Crystal & Symmetry & Case & Method & Remark & Result \\
\hline
Mg$_4$MnSe$_2$Te$_3$ & Imm2 & - & r²SCAN & not the ground state & calculated E$_g$ 1.77 eV \\
Ca$_3$O$_8$Ta$_2$ & C2/m & - & PET-OMat-S+D3(BJ) (machine-learned potential) & without LO-TO splitting & maximum zone-center phonon frequency (no LO-TO splitting) 886 1/cm \\
LaN$_6$Te$_2$Y & Amm2 & - & GGA-PBEsol & - & mean atomic volume 15.1 Å³/atom \\
IrRhW$_2$ & P4/mmm & - & DFT-LDA & - & electronic density of states near the Fermi level (within about 0.2 eV) 0.446 states/eV per atom; mean Fermi velocity ⟨v$_F$⟩ 7.416 10⁵ m/s \\
ClF$_3$PdRb$_2$ & Amm2 & +6.75% shear strain between [001] and [010] & r²SCAN & without LO-TO splitting & maximum zone-center phonon frequency (no LO-TO splitting) 508 1/cm \\
CdMgSeTe & R3m & at 4 GPa & PET-OMat-S (machine-learned potential) & - & mean atomic volume 29.0 Å³/atom \\
AlC$_2$KO$_6$ & R-3 & - & r²SCAN & - & minimum optical phonon frequency ω$_{min}$ at the Γ point (imaginary modes negative) 131.2 1/cm; directionally averaged lattice thermal conductivity κ$_L$ at room temperature 5.507 W m-1 K-1; lattice thermal conductivity perpendicular to the c axis at room temperature 7.359 W m-1 K-1; c-axis κ$_{lat}$ at room temperature 1.802 W m-1 K-1; average lattice thermal conductivity of the isotopically pure crystal at room temperature 5.536 W m-1 K-1 \\
AlRu$_2$Si & Fm-3m & - & HSE & - & minimum optical phonon frequency ω$_{min}$ at the Γ point (imaginary modes negative) 219.4 1/cm \\
In5P4Sb & I-4 & - & HSE & - & calculated E$_g$ 1.07 eV \\
Cu$_2$HfRb$_2$S$_4$ & C222 & +3% uniaxial strain along [001], other dimensions held & PET-MAD-S 1.6 (machine-learned potential) & - & minimum optical phonon frequency ω$_{min}$ at the Γ point (imaginary modes negative) 47.46 1/cm \\
ordered HgS$_{0.5}$Te$_{0.5}$ & P3m1 & - & GGA-PBEsol & without LO-TO splitting & maximum zone-center phonon frequency (no LO-TO splitting) 264 1/cm \\
PtSeTe & P-3m1 & -2.25% uniaxial strain along [1-100] & HSE06+D3(BJ) & - & electronic density of states near the Fermi level (within about 0.2 eV) 0.279 states/eV per atom; strain-induced change in total energy 4.971 meV per atom; σ (uniaxial, tension positive) -3.297 GPa \\
Cu$_4$Ga$_2$Zr$_3$ & P-62m & - & HSE & - & elastic tensor component C$_{33}$ 180.9 GPa; elastic tensor component C$_{44}$ 99.25 GPa; Poisson's ratio (Voigt–Reuss–Hill average) 0.268; longitudinal wave speed c$_L$ in a polycrystal 5.392 km s⁻¹; transverse wave speed c$_T$ in a polycrystalline solid 3.038 km s⁻¹; elastic-constant Debye temperature T$_D$ 397.6 K \\
AsGeRb & P3m1 & - & PBEsol+D3 & - & Voigt–Reuss–Hill shear modulus 20.30 GPa; E$_{Hill}$ 51.19 GPa; elastic tensor component C$_{11}$ 72.14 GPa; elastic tensor component C$_{12}$ 19.75 GPa; elastic tensor component C$_{13}$ 21.41 GPa \\
CdCl$_6$CsTl & P312 & - & PET-MAD-S 1.6 (machine-learned potential) & - & heat of formation -1.41 eV per atom \\
AuInAg2 & P4/mmm & - & r²SCAN & - & calculated density 11.68 g/cc; avg. NN distance r$_{NN}$ 2.906 Å; unit-cell parameter a 3.098 Å; c lattice constant 7.815 Å; ⟨d$_{NN}$⟩ (Ag site, 13-fold coordination) 3.047 Å \\